Crystal & Space group & System & Theory & Result \\
\hline
tetragonal F2MoO & I4/m, No. 87 & - & r2SCAN+U & electric field gradient (EFG) Vzz at oxygen nuclei -0.60 ×10²¹ V/m²; EFG asymmetry (O) 0.00; magnitude of the O quadrupole coupling constant 0.371 MHz; highest O NQR frequency 0.111 MHz; electric field gradient (EFG) Vzz at fluorine nuclei 13.4 ×10²¹ V/m²; EFG asymmetry (F) 0.20 \\
rhombohedral Ag2AuBa & R3m, No. 160 & 197Au Mössbauer parameters & r2SCAN & quadrupolar splitting for Au 2.41 mm/s; electric field gradient (EFG) Vzz at gold nuclei 22.7 ×10²¹ V/m²; EFG asymmetry (Au) 0.00 \\